Calculated properties

KScS<sub>2</sub> (C2, no. 5) (on the lattice of KAlS2) was studied in mBEEF (remark: doubtful), where its m<sub>e</sub>* equals 2.22 m_e. Within SCAN, TaRh (R-3m, no. 166) (remark: doubtful: it includes the strain energy of another functional's geometry) is found to have a ΔH<sub>f</sub> of -0.2 eV atom⁻¹. UAg<sub>2</sub>Ge<sub>2</sub> (I4/mmm, no. 139) was studied in DFT-PBEsol, where its net magnetic moment μ equals 0.5 μ_B/atom. Within SevenNet-l3i5 (machine-learned potential), HfTaCSi (R3m) (remark: without LO-TO splitting) is found to have a highest phonon wavenumber at q = 0 (without LO–TO splitting) of 549 cm-1. Within HSE06+D3(BJ), InSiTe3 (P-31m) (+3% shear strain between [11-20] and [1-100]) is found to have a computed lowest direct bandgap of 1.215 eV and a median of the optical transition energies of 4.012 eV. Ta<sub>2</sub>B (I4/mcm, no. 140) was studied in DFT-PBEsol, where its ΔH<sub>f</sub> equals -0.6 eV atom⁻¹. beta-tin Si was studied in PET-OMAD-S (machine-learned potential) (remark: doubtful: it includes the strain energy of another functional's geometry), where its ΔE (vs. Pm-3m phase) equals -56.13 meV per atom. Within mTASK, MgZnGa<sub>2</sub>Al<sub>2</sub>O<sub>8</sub> (Imm2, no. 44) is found to have a strong-absorption onset (α = 10 μm⁻¹) of 6.629 eV, a reflectivity at 589 nm of 6.257 %, a RI at 589 nm of 1.667, an Im(ñ) at 589 nm of 0.000, a RI at 193 nm of 1.876 and an Im(ñ) at 193 nm of 0.128. NaTbSe<sub>2</sub> (R-3m, no. 166) was studied in DFT-r2SCAN, where its largest local magnetic moment (spin contribution) equals 5.806 Bohr magnetons. CaLa3Pt2Si2 (Pm) was studied in DFT-PBEsol, where its density of states N(E) averaged over approximately E<sub>F</sub> ± 0.4 eV equals 0.749 states/eV per atom. Within SevenNet-l3i5 (machine-learned potential), NaAgO<sub>2</sub> (Cmcm, no. 63) is found to have a lowest ω<sub>opt</sub>(Γ) (< 0 if imaginary) of 46.02 cm-1. Within HSE12, K<sub>4</sub>Ta<sub>3</sub>NbO<sub>12</sub> (Im-3m, no. 229) is found to have a computed E<sub>g</sub> of 3.7 eV. SrCuSb (P4/nmm, no. 129) was studied in SevenNet-0 (machine-learned potential), where its ΔH<sub>f</sub> equals -0.6 eV atom⁻¹. SeS2 (R-3m) was studied in r²SCAN+D3(BJ), where its volume per atom equals 21 Å³ per atom. Within SevenNet-l3i5 (machine-learned potential), NiGe4 (P3121) is found to have a lowest ω<sub>opt</sub>(Γ) (< 0 if imaginary) of 45.74 cm-1. Within DFT-r2SCAN, Mn<sub>3</sub>Ge (P6<sub>3</sub>/mmc, no. 194) (remark: doubtful) is found to have a volume per atom of 14 Å³ per atom.